Simulation summary

| formula | space group | case | functional | result |
|---|---|---|---|---|
| Hg1 K3 P2 Rb1 | R3m | - | r²SCAN | volume 37.0 A^3/atom |
| monoclinic zirconium dioxide | P21/c | [100]–[010] shear strain: +6.75% | HSE06 | nearest-neighbor distance averaged over all atoms 2.071 Å; shortest Zr–neighbor distance in the first coordination shell 2.001 Å; distance from Zr to its farthest first-shell neighbor 2.333 Å |
| Co5 Mn4 | I4/mmm | - | GGA-PBEsol | bulk modulus B 146 GPa |
| tribarium tungstate | Fm-3m | - | HSE06 | volume 17.3 A^3/atom |